## (10-10) Cu3Sn surface (space group P6_3/mmc), 9.7 Å film
PBE results
work function φ: 4.3 eV

## (010) MoTi surface (space group Cmmm), 13.8 Å film
r2SCAN results
work function φ: 4.8 eV

## Ti2VCN2 (space group P3m1), (11-20) surface, 4.4 Å film
r2SCAN results
work function φ: 3.6 eV

## (010) AsAuClLi surface (space group Pmmn), 14.3 Å film
r²SCAN+SOC results
work function φ: 4.9 eV

## (101) CsMn2P2 surface (space group I4/mmm), 3.7 Å film
LDA results
work function φ: 3.7 eV

## (11-20) BrCo2P surface (space group P-6m2), 8.0 Å film
PBEsol results
work function φ: 5.3 eV

## (110) AgPt2Zn surface (space group P4/mmm), 6.1 Å film
r2SCAN results
work function φ: 4.9 eV

## Mo2ReS3Se3 (space group Cm), sheet, 1 layer
vdW-DF2 results
remark: doubtful
work function φ: 4.5 eV

## CoTi (space group Pm-3m), (110) surface, 16.6 Å film
PBEsol results
work function φ: 4.2 eV

## (100) AuLaSb2 surface (space group P4/nmm), 6.6 Å film
PBEsol results
work function φ: 3.9 eV

## Fe, film with its surfaces parallel to the (0001) planes, about 10 Å thick, with Co for the outermost Fe
r2SCAN results
remark: doubtful
work function φ: 5.1 eV

## (100) AuCu2Sn3 surface (space group C2/m), 10.9 Å film
PBEsol results
work function φ: 4.4 eV

## khatyrkite (Al2Cu), (100) face, 15.2 Å film
r2SCAN results
work function φ: 4.5 eV

## (0001) C40 Ge2Ta surface, 17.9 Å film
PBEsol results
work function φ: 4.4 eV

## (11-20) Al2GaSiSr surface (space group P-3m1), 8.4 Å film
PBE results
work function φ: 3.7 eV

## MoS4Se2W2, P dopant on a Se site (next to 2 Mo and 1 W) in a sheet, 1 in 6
LDA results
remark: doubtful
work function φ: 6.1 eV

## AuCu3Sn4 (space group P-3m1), (10-10) surface, 3.6 Å film
PBE results
work function φ: 4.4 eV

## (100) Cu3Se2 surface (space group P-42_1m), 9.4 Å film
vdW-DF2 results
work function φ: 5.6 eV

## (11-20) AlRuW surface (space group P3m1), 4.2 Å film
r2SCAN results
work function φ: 4.0 eV

## (101) Pb2Rh surface (space group I4/mcm), 11.0 Å film
PBE results
work function φ: 4.0 eV

## (110) AgTi2 surface (space group I4/mmm), 8.1 Å film
r2SCAN results
work function φ: 3.9 eV

## (100) PdPtSi surface (space group I-4m2), 10.1 Å film
LDA results
work function φ: 5.3 eV

## (110) AgAl2Co surface (space group P4/mmm), 8.1 Å film
LDA results
work function φ: 4.7 eV

## (010) MoNb surface (space group Cmmm), 18.2 Å film
LDA results
work function φ: 4.8 eV

## Ta2Si (space group I4/mcm), (101) surface, 7.9 Å film
PBE results
work function φ: 4.0 eV

## rock-salt TiN (space group Fm-3m), (110) surface, 4.5 Å film
PBEsol results
work function φ: 3.3 eV
experiment: TiN (Fm-3m): work function 4.6 eV

## Fe3Pt, film with its surfaces parallel to the (111) planes, about 8 Å thick, with Ni for the outermost Pt
PBEsol results
work function φ: 4.8 eV

## (010) CoSiV surface (space group Pnma), 7.0 Å film
r2SCAN results
work function φ: 4.8 eV

## ScNbGa2 (space group P4/mmm), (110) surface, 6.1 Å film
PBE results
work function φ: 3.8 eV

## WReMoS6, sheet
LDA results
remark: doubtful: differences from other cells or methods may come from unequal k-meshes, smearings or other settings
work function φ: 4.3 eV

## TiVO4 (space group I-4m2), (100) surface, 7.5 Å film
PBE results
work function φ: 4.7 eV

## (100) Ag2PdSn surface (space group Pmmn), 7.0 Å film
LDA results
work function φ: 4.9 eV